An O atom (bonded to 1 In and 2 Ga; 3.29 Å from the defect) at an O vacancy holding one H (charge +1; as H on metal; the missing O was bonded to 2 In and 1 Ga; nearest metals Ga at 1.9 Å, In at 2.0 Å, In at 2.4 Å, Ga at 3.3 Å and Zn at 3.4 Å) in InGaZnO$_4$ quenched into the amorphous state at 3 K ps⁻¹ was studied in r2SCAN (remark: such values missed their lab check; a learned potential made the glass), where its ¹⁷O quadrupole coupling constant (C_Q) equals 6.02 MHz and its EFG tensor asymmetry equals 0.15.